Calculated properties

formula & space group & case & theory & remark & shortest Cu-Cu distance (among the unstrained crystal's neighbours, at the highest stress) [Å] & longest Cu-Cu distance (among the unstrained crystal's neighbours, at the highest stress) [Å] \\
\hline
Cu & #225 & [111] tensile test under a steady hydrostatic tensile preload of 2 GPa, otherwise free to deform, stress and strain zeroed after preloading & r2SCAN & past the first instability in r2SCAN & 2.46 & 2.91 \\